Simulation summary

At the r2SCAN level, an interstitial C atom at the Σ5 (310)[001] symmetric tilt boundary of fluorite-structured CoSi$_2$ (one solute atom per 0.89 nm²) (remark: not checked against measurements; it's nearly two separate defects in one place; may depend strongly on the coverage; the host has moments that may be an artifact; the fracture surfaces are metastable) shows a free-surface segregation energy from its most stable form, which pushes one Co off its site into an interstice, in bulk CoSi2 (negative if bound) (solute at its most stable site on either fracture surface) of -1.97 eV.